Calculated properties

[DFT-HSE06] La₃Co₂Ni₄ (No. 12) (remark: doubtful: it includes the strain energy of another functional's geometry): formation energy from the elements = 0.0 eV atom⁻¹
[HSEsol] HfZr2S6 (P-31m), sheet, 1 layer: ionization potential = 7.1 eV
[DFT-HSE06] V₂Nb₂C₃Si (No. 156): mean density of states in a window of roughly ±0.4 eV centred on E_F = 0.398 states/eV per atom
[DFT-r2SCAN] B2 VRu, Fe substitutional on vanadium, 12.5% Fe: lattice constant a = 2.992 angstrom, avg. dopant–NN distance (8 neighbors) = 2.575 angstrom, change in cell volume per atom = 0.583 %
[HISS] Ca₂Au₄SO₇ (No. 5), far pair: computed maximum gap around the Fermi energy = 3.637 eV, computed highest occupied to lowest unoccupied eigenvalue gap = 3.637 eV
[DFT-r2SCAN] PbTi₂O₅(100) (No. 59), 9.3 Å film: electron affinity χ = 2.8 eV
[r2SCAN+SOC] HfTi₂C₂N(110) (No. 107), 6.6 Å film: surface energy γ = 1.6 J m⁻²
[MS2] LiSnBr3 (P21/m), (010) surface, 4.3 Å film: ionization potential = 6.4 eV